Calculated properties

CaMgTi4O8 [Amm2]; AM05+U (remark: doubtful: it includes the strain energy of another functional's geometry); energy of mixing ΔE_mix (reference states: CaTi2O4 and MgTi2O4, both in space group Cmcm): 11.02 meV per atom